DFT results

Formula & Space group & Functional & Remark & Enthalpy of formation [eV/atom] \\
\hline
MgAs2 & I4122, No. 98 & AM05 & doubtful: it includes the strain energy of another functional's geometry & -0.3 \\
Cu2PbGe3As6 & P1, No. 1 & HSE06 & - & 0.0 \\
Pb2Zn2S3Te & Pm, No. 6 & HSE06 & - & -0.6 \\
Mg4ZnSe5 & R3m, No. 160 & PBEsol & - & -1.1 \\
Y6Zn4GaSn & C2/m, No. 12 & PET-OMAD-S (machine-learned potential) & - & -0.5 \\
Hg4S3Te & R3m, No. 160 & r2SCAN & - & -0.2 \\
NbVB2 & Amm2 & PBEsol & - & -0.8 \\
ZrNb2C & Cmmm, No. 65 & vdW-DF-cx & doubtful: it includes the strain energy of another functional's geometry & -0.4 \\
ZrNi4Ga & F-43m, No. 216 & r2SCAN+rVV10 & - & -0.4 \\
Ca2HgSi & Fm-3m, No. 225 & r2SCAN & - & -0.5 \\
In5AlP4As2 & P3m1 & r2SCAN+D4 & - & -0.4 \\
In4Ga2P5As & P3m1, No. 156 & HSE06 & doubtful: it includes the strain energy of another functional's geometry & -0.4 \\
Si3P4 & Fd-3m, No. 227 & r2SCAN+rVV10 & - & 0.0 \\
SrPtGe3 & I4mm & HSE06 & - & -0.7 \\
V2TiO5 & Cmcm, No. 63 & PBEsol & - & -2.6 \\
SrZrP2O8 & P-3, No. 147 & BLYP & - & -2.9 \\
Na2MgZrTe4 & P2/m, No. 10 & r2SCAN+D3(BJ) & doubtful: it includes the strain energy of another functional's geometry & -1.1 \\
SrNiBr6 & R-3m, No. 166 & r2SCAN & - & -1.2 \\
ReFeNi & P3m1 & r2SCAN & not the ground state; doubtful & 0.2 \\
HfMo3 & P4/mmm & PET-OMAD-S (machine-learned potential) & - & 0.0 \\
Heusler TiRu2Al & Fm-3m & AM05 & doubtful: it includes the strain energy of another functional's geometry & -0.7 \\
AgIn3 & P4/mmm, No. 123 & HSE06 & - & 0.0 \\
Ta2Ag & I4/mmm, No. 139 & r2SCAN & - & 0.2 \\
InGaTe2 & Pmn21, No. 31 & mBEEF & doubtful: it includes the strain energy of another functional's geometry & -0.2 \\